According to r2SCAN on HSE06 geometries, Zn on Ga's site next to Zn on Ga's site in InGaZnO4 (space group P2/m) (Ga and Zn ordered in rows, charge -1, spin 1/2, about Cs symmetry, nucleus: O with 1 Zn at 1.98 Å and 3 In at 2.17 Å, 2.87 Å from the atom with the most spin) (remark: in a test radical the isotropic part was over 25% off the all-electron value) has an isotropic hyperfine interaction with the oxygen-17 nucleus of -8.58 MHz and an anisotropic ¹⁷O hyperfine coupling constant b (A∥ = a + 2b) of -8.44 MHz.

At the r2SCAN+rVV10 level, an M-phase (P21/c) HfO<sub>2</sub> (001) film with 6 layers of metal ions and vacuum on both sides (with 1 adsorbed NH<sub>3</sub> per face in a 26 Å² surface unit cell) (remark: not checked against measurements; sensitive to the arrangement of H) shows a mean Bader charge of the cations in cation layer 1 from the higher-vacuum-level face of 2.60 e, a mean Bader charge of the cations in cation layer 2 from the higher-vacuum-level face of 2.65 e, a mean Bader charge of the cations in cation layer 3 from the higher-vacuum-level face of 2.65 e, a mean Bader charge of the cations in cation layer 4 from the higher-vacuum-level face of 2.65 e, a mean Bader charge of the cations in cation layer 5 from the higher-vacuum-level face of 2.65 e and a mean Bader charge of the cations in cation layer 6 from the higher-vacuum-level face of 2.61 e.